Simulation summary

Al substituting for Hf paired with an O vacancy at the 180° domain wall on (010) in polar orthorhombic (Pca2₁) HfO$_{2}$, X$_{2}$^- mode keeps its sign across the DW, polar layers unshifted, q = +1, pair at (0, 0, 0) and (-0.25, -0.25, 0.25) in the nonpolar reference cell, O_3c site, 1 pair/53 Å² of DW
functional: r²SCAN+rVV10
remark: not checked against measurements; the wall slides freely from some places; the wall is held partway through a step, so it depends on the defects' spacing; uncorrected for its images' field, which can attract the wall
E$_{b}$ to the domain wall (positive if attractive): 1.248 eV

Ge in place of Al at the 180° domain wall on (21-30) in wurtzite AlN, an IDB* with a kink every 2½ cells, whose step moves those kinks, charge +1, one defect per 82 Å² of wall
functional: r²SCAN+rVV10
remark: not checked against measurements; uncorrected for its images' field, which can attract the wall
E$_{b}$ to the domain wall (positive if attractive): 0.005 eV
magnitude of the energy change of the defect from one domain to the other: 0.000 eV

tetragonal BaTiO$_{3}$ with Hf replacing Ti at the 180° domain wall on (100), coherently strained on SrTiO$_{3}$, defect in the 0 charge state at (0.5, 0.5, 0.5) of the non-polar reference cell, areal defect density on the wall 1/65 Å⁻²
functional: r²SCAN+rVV10
remark: not checked against measurements
E$_{b}$ to the domain wall (positive if attractive): 0.027 eV
magnitude of the energy change of the defect from one domain to the other: 0.000 eV

Y substituting for Hf paired with an O vacancy at the 180° domain wall on (100) in polar orthorhombic (Pca2₁) HfO$_{2}$, X$_{2}$^- mode keeps its sign across the DW, polar layers unshifted, q = +1, pair at (0, 0, 0) and (0.25, -0.25, 0.25) in the nonpolar reference cell, O_3c site, 1 pair/51 Å² of DW
functional: r²SCAN on r²SCAN+rVV10 geometries
remark: not checked against measurements; the defect changes its form as the wall passes; a layer can be half reversed, so the wall's places are only nominal; the wall slides freely from some places; the fixed cell favours places midway through a step; the wall is held partway through a step, so it depends on the defects' spacing; uncorrected for its images' field, which can attract the wall
E$_{b}$ to the domain wall (positive if attractive): 0.490 eV

N vacancy at the 180° domain wall on (21-30) in wurtzite AlN, IDB* model, kink interval 2½ cells, step mechanism: kink motion, charge: +3, wall area per defect: 123 Å²
functional: LDA on r²SCAN+rVV10 geometries
remark: not checked against measurements; uncorrected for its images' field, which can attract the wall
E$_{b}$ to the domain wall (positive if attractive): 0.517 eV
magnitude of the energy change of the defect from one domain to the other: 0.000 eV

F_O defect at the (11-20) 180° domain wall in R3c LiNbO$_{3}$, on the Y wall with the defect in charge state +1 at (0.875, 0.25, 0.625) of the paraelectric parent's rhombohedral cell, one defect every 82 Å² of wall
functional: r²SCAN on r²SCAN+rVV10 geometries
remark: not checked against measurements; uncorrected for its images' field, which can attract the wall
E$_{b}$ to the domain wall (positive if attractive): 0.060 eV
magnitude of the energy change of the defect from one domain to the other: 0.000 eV

tetragonal PbTiO$_{3}$ with K replacing Pb at the 180° domain wall on (100), coherently strained on SrTiO$_{3}$, defect in the -1 charge state at (0, 0, 0) of the non-polar reference cell, areal defect density on the wall 1/65 Å⁻²
functional: r²SCAN+rVV10
remark: not checked against measurements; uncorrected for its images' field, which can attract the wall
E$_{b}$ to the domain wall (positive if attractive): 0.176 eV
magnitude of the energy change of the defect from one domain to the other: 0.000 eV

tetragonal PbTiO$_{3}$ with Zr replacing Ti at the 180° domain wall on (100), coherently strained on SrTiO$_{3}$, defect in the 0 charge state at (0.5, 0.5, 0.5) of the non-polar reference cell, areal defect density on the wall 1/145 Å⁻²
functional: PBEsol on r²SCAN+rVV10 geometries
remark: not checked against measurements
E$_{b}$ to the domain wall (positive if attractive): 0.073 eV
magnitude of the energy change of the defect from one domain to the other: 0.000 eV

La substituting for Zr paired with an O vacancy at the 180° domain wall on (010) in polar orthorhombic (Pca2₁) ZrO$_{2}$, opposite sign of tetragonal distortion in the two domains, no polar-layer offset, local Pbca structure, defect of charge +1 at fractional coordinates (0, 0, 0) and (-0.25, -0.25, -0.25) of the paraelectric parent, 3-coordinated oxygen site, wall area 54 Å² per defect
functional: r²SCAN+rVV10
remark: not checked against measurements; the defect changes its form as the wall passes; a layer can be half reversed, so the wall's places are only nominal; uncorrected for its images' field, which can attract the wall
E$_{b}$ to the domain wall (positive if attractive): -0.019 eV

a vacancy of O at the 180° domain wall on (100) in polar orthorhombic (Pca21) HfO2, with the tetragonal pattern kept and the polar layers in register, charge +2, defect at (0.25, 0.75, 0.25) of the non-polar parent's cell, 3-fold O site, one defect per 51 Å² of wall
functional: HSE06 on r²SCAN+rVV10 geometries
remark: not checked against measurements; the defect changes its form as the wall passes; a layer can be half reversed, so the wall's places are only nominal; the wall slides freely from some places; the fixed cell favours places midway through a step; the wall is held partway through a step, so it depends on the defects' spacing; uncorrected for its images' field, which can attract the wall
E$_{b}$ to the domain wall (positive if attractive): 0.523 eV

Bi in place of Pb at the 180° domain wall on (100) in tetragonal PbTiO3, with a and b clamped to SrTiO3, charge +1, defect at (0, 0, 0) of the non-polar parent's cell, one defect per 65 Å² of wall
functional: r²SCAN on r²SCAN+rVV10 geometries
remark: not checked against measurements; uncorrected for its images' field, which can attract the wall
E$_{b}$ to the domain wall (positive if attractive): 0.013 eV
magnitude of the energy change of the defect from one domain to the other: 0.001 eV

Mg in place of Hf at the 180° domain wall on (010) in polar orthorhombic (Pca21) HfO2, with the tetragonal pattern reversed and the polar layers in register, which is locally Pbca, charge -2, defect at (0, 0, 0) of the non-polar parent's cell, one defect per 53 Å² of wall
functional: HSE06 on r²SCAN+rVV10 geometries
remark: not checked against measurements; uncorrected for its images' field, which can attract the wall
E$_{b}$ to the domain wall (positive if attractive): 0.043 eV
magnitude of the energy change of the defect from one domain to the other: 0.001 eV

scandium replacing aluminum paired with oxygen replacing nitrogen at the 180-degree domain wall on (21-30) in wurtzite AlN, kinked IDB*, kink spacing 2½ cells, migrating by kink motion, charge state +1, defect at fractional coordinates (0.333, 0.667, 0) and (0.333, 0.667, -0.5) of the nonpolar parent cell, one defect per 82 Å² of wall
functional: LDA on r²SCAN+rVV10 geometries
remark: not checked against measurements; uncorrected for its images' field, which can attract the wall
E$_{b}$ to the domain wall (positive if attractive): 0.106 eV
magnitude of the energy change of the defect from one domain to the other: 0.272 eV

Al dopant on the Hf site at the 180° (010) domain wall in orthorhombic Pca2_1 Hf$_{0.5}$Zr$_{0.5}$O$_{2}$, same tetragonal pattern in both domains, no polar-layer offset, cation species alternating by plane along [001], defect charge -1, site (0, 0, 0) of the nonpolar parent cell, wall area per defect 53 Å²
functional: PBEsol on r²SCAN+rVV10 geometries
remark: not checked against measurements; the wall slides freely from some places; the wall is held partway through a step, so it depends on the defects' spacing; uncorrected for its images' field, which can attract the wall
E$_{b}$ to the domain wall (positive if attractive): 0.332 eV

La in place of Hf paired with a vacancy of O at the 180° domain wall on (010) in polar orthorhombic (Pca21) Hf0.5Zr0.5O2, with the tetragonal pattern reversed and the polar layers in register, which is locally Pbca, cations ordered in planes that alternate along c, charge +1, defect at (0, 0, 0) and (0.25, -0.25, 0.25) of the non-polar parent's cell, 3-fold O site, one defect per 53 Å² of wall
functional: LDA on r²SCAN+rVV10 geometries
remark: not checked against measurements; the defect's form is only metastable; uncorrected for its images' field, which can attract the wall
E$_{b}$ to the domain wall (positive if attractive): 0.065 eV
magnitude of the energy change of the defect from one domain to the other: 0.001 eV

Mg_Al–Hf_Al defect pair at the (11-20) 180° domain wall in wurtzite AlN, one defect pair per 107 Å² of armchair inversion boundary, overall charge 0, nonpolar parent-cell positions (0.333, 0.667, 0) and (-0.333, 0.333, -0.5)
functional: LDA on r²SCAN+rVV10 geometries
remark: not checked against measurements
E$_{b}$ to the domain wall (positive if attractive): 0.039 eV
magnitude of the energy change of the defect from one domain to the other: 0.066 eV